DFT results

When Ce on In's site in InAl3P4 (P-43m) (an ordered alloy) is calculated with r²SCAN with HSE06 band edges (remark: not checked against measurements), the maximum stable charge state is 1 e and the lowest stable charge state is 0.00 e.